First-principles data

bare, distorted (100) surface of cubic TaN, I atom (in H2ISi; bonded to Si, and to Ta of the surface) of reacted SiH2I2 (split into H2ISi (on Ta) and I (on Ta)), surface coverage 0.65 nm⁻²; r2SCAN on r2SCAN+rVV10 geometries (remark: the thin slab distorts; the surface is metastable, as it has a lower form; other products may be lower); Bader charge on I in the ground state: -0.51 e; q_Bader(I) with the core hole (hole charge included): 0.02 e; core-hole-induced increase in the adsorbate's Bader electron count (overestimates CT): 0.54
gaseous Ru(C6H6)(chd), name: (benzene)(1,3-cyclohexadiene)ruthenium; PBE0-D3(BJ)//ωB97X-D3(BJ) (remark: not checked against measurements; more diffuse functions might bind the anion more; the ion is at best metastable); adiabatic electron affinity EA_ad: -0.55 eV; VDE of the anion: 0.26 eV
free pair of neutral titanium and molybdenum atoms, lowest electronic state found, classical scattering, repulsive part of the potential, vs. center-of-mass energy; scalar-relativistic MP2 (remark: not checked against measurements; far from CCSD(T), as second order isn't enough); transport cross-section σtr at E = 100 eV: 3.58 Å²; transport cross-section σtr at E = 300 eV: 2.35 Å²; transport cross-section σtr at E = 1000 eV: 1.33 Å²; transport cross-section σtr at E = 3000 eV: 0.666 Å²
reaction Ru(acac)(CO)* → Ru(CO)* + acac* on Al-terminated RuAl(100), acac: acetylacetonate; RPBE//rev-vdW-DF2 (remark: this method puts whole depositions too far uphill); ΔEr (each adsorbed species calculated separately): 0.05 eV
cubic MgCu4In (No. 216), monocrystalline with (001) top facet, current flow in the plane of that facet and normal to [110], zero surface specularity; r2SCAN + a Boltzmann size-effect model (remark: not checked against measurements; its bulk resistivity comes from a calculation that missed its lab check); ρ(295 K) of a square wire, w = h = 5 nm: 22.8 μΩ·cm; ρ(295 K) of a square wire, w = h = 10 nm: 16.0 μΩ·cm; ρ(295 K) of a square wire, w = h = 20 nm: 12.5 μΩ·cm
purple plague (AuAl2) (No. 225), relaxed using the r2SCAN functional; PBEsol + Boltzmann transport with a constant mean free path (remark: the same calculation in r2SCAN missed its lab check); ordinary low-field Hall coefficient RH at 295 K (negative for electrons): 1.90 ×10⁻¹⁰ m³/C
B2H6/Pt(111), clean surface, coverage 0.94 per nm², reacted: split into B2H3 (on Pt) and 3 × H (on Pt), 4 B-H bonds opened; r2SCAN+rVV10; nonlocal correlation contribution to the adsorption energy (dispersion): -0.39 eV
SiCl2N(CH3)2* → SiClN(CH3)2* + Cl* on the Si-terminated TaSi2(10-12) surface; rev-vdW-DF2 (remark: this method missed its lab check; the barrier may be far too high, as the path may not begin at the reactant's lowest pose); transition-state energy relative to the adsorbed reactant: 0.66 eV